Simulation summary

1. Sr2Lu2Cu2SeS5 (Cm): WC (remark: doubtful: it includes the strain energy of another functional's geometry) enthalpy of mixing ΔH$_{mix}$ from the Cmcm end members SrLuCuSe$_3$ and SrLuCuS$_3$ -3.522 meV per atom